transition-state theory on r²SCAN+rVV10 (no better than guessing on published processes) predicts that the initial uptake of MoO2Cl2 after the inhibitor butanal (100 Pa; a full layer wherever it stays) on bare W(110) versus amorphous HfO2 with 6.7 OH per nm² (precursor at 10 Pa) (remark: this method missed its lab check on sticking probabilities; first steps on ideal surfaces, not a film's selectivity; one patch of a glass that a learned potential made; the limits are for a further step that takes 1 s or no time; this approach missed its lab check on selectivity; uptake on HfO2 is rough; uptake on W(110) may be too high) has a lower bound on the orders of magnitude by which uptake is faster on W(110) than on HfO2 at 400 °C of -2.6, a lower bound on the orders of magnitude by which uptake is faster on W(110) than on HfO2 at 550 °C of -5.3, an upper estimate of log10 of the uptake rate on W(110) relative to HfO2 at 400 °C of 0.0 and an upper estimate of log10 of the uptake rate on W(110) relative to HfO2 at 550 °C of 0.0.